bond cleavage in HCHO* yielding CH2* and O* on the (111) facet of Ir after preadsorption of 1.9 C5H4Et per nm², slab area 1.61 × 10⁻¹⁴ cm² per cell by rev-vdW-DF2 (remark: this method missed its lab check on clean surfaces' barriers; any barrier to entering the layer is left out) -> apparent activation energy relative to the gas-phase reactant -0.03 eV
Al0.25Ga0.75N/GaN(0001) with the Al0.25Ga0.75N coherently strained to the substrate, Ga atom (bonded to 3 N at 1.94 Å; 2.0 Å from the defect's centre; 6.1 Å into the Al0.25Ga0.75N from the interface at the N face (000-1) of GaN) at an N vacancy (charge +1; 6.1 Å into the Al0.25Ga0.75N from the interface at the Ga face (0001) of GaN) in a stack by HSE06 ΔSCF (remark: atoms' shifts narrowly missed their lab check; one small model of the interface; the alloy is an ordered stand-in) -> defect-induced shift in the Ga 2p binding energy of the same atom 0.57 eV